Simulation summary

MS-B86bl predicts that MnP-type IrSi in Pnma has a density of states N(E) averaged over approximately E<sub>F</sub> ± 0.2 eV of 0.432 states/eV per atom.
LDA predicts that H<sub>5</sub>I<sub>2</sub>N in Imm2 has a computed smallest direct gap of 3.510 eV.
r2SCAN gives Pb3GeO4 in I4mm (remark: without LO-TO splitting) a maximum zone-center phonon frequency (no LO-TO splitting) of 519 cm^-1.
r2SCAN predicts that La<sub>4</sub>Sc in R-3m (external pressure of 2 GPa) has a lowest zone-centre optic mode frequency (negative when imaginary) of 21.55 cm^-1.
r2SCAN gives CaVSb2 in R3m a density ρ of 5.294 g/cc, an average nearest-neighbour interatomic distance of 2.871 angstrom, a cell parameter a of 4.270 angstrom, a unit cell dimension c of 19.94 angstrom and an average distance from the V site to its 6 nearest neighbors of 2.789 angstrom.
HSE06 gives Ag<sub>2</sub>In<sub>2</sub>MgSr in P-3m1 a computed energy gap of 0.00 eV.
sX-LDA predicts that YSc2InN4 in Pmmm (+1.5% biaxial strain in the (010) plane) has a computed smallest direct gap of 1.490 eV.
r2SCAN predicts that NbO<sub>4</sub>Sr<sub>2</sub> in I4/mmm (-1% [110] uniaxial strain) has a lowest zone-centre optic mode frequency (negative when imaginary) of 89.62 cm^-1.